Au₃PtSc₄ (Pmmm, No. 47)
functional: r²SCAN
cell length a: 3.366 angstrom
unit-cell parameter b: 4.750 angstrom
lattice constant c: 9.481 angstrom

trirutile Ta₂ZnO₆, Na dopant on a Ta site, substitution level 1/8
functional: r²SCAN
cell length a: 4.757 angstrom
lattice constant c: 9.315 angstrom
⟨dNN⟩ (dopant site, 6-fold coordination): 2.296 angstrom
change in average atomic volume: 2.095 %

SrNiGe3 (I4mm)
functional: r²SCAN
cell length a: 4.363 angstrom
lattice constant c: 9.975 angstrom
ρ: 6.371 g cm⁻³
mean NN distance: 2.547 angstrom
shortest interatomic contact: 2.368 angstrom

HfSc₄Y (Amm2, No. 38), Zr dopant on an Y site, substitution level 1/6
functional: r²SCAN
cell length a: 5.202 angstrom
unit-cell parameter b: 3.320 angstrom
lattice constant c: 17.53 angstrom
⟨dNN⟩ (dopant site, 12-fold coordination): 3.290 angstrom
change in average atomic volume: -1.142 %